{"formula": "reconstructed a-SiO2 surface with OH, where Cl has displaced OH at 0.7 per square nanometre", "case": "recoil ejection of Cl from the surface, individual trajectory of chlorine recoiling perpendicularly outward from 0.81 Å below the slab's highest atom, initial kinetic energy 6.207 eV, 1 Cl–Si bond to the surface, 0 K, 1.45 nm² cell", "xc": "r²SCAN molecular dynamics", "remark": "a learned potential made the glass", "maximum attractive force on the departing Cl atom [eV/Å]": 3.22, "vertical distance risen by Cl at the point of strongest force [Å]": 0.73, "trajectory angle to the surface normal upon detachment of the chlorine [degrees]": 43, "parallel kinetic energy E_∥ of Cl on clearing the surface [eV]": 0.30, "slab kinetic energy as the Cl atom clears the surface [eV]": 0.41, "largest displacement of any substrate atom when the chlorine atom breaks free of the surface [Å]": 0.34}